[r²SCAN] Mo/AlSb (110) interface: interface energy E_int = 1.16 J/m²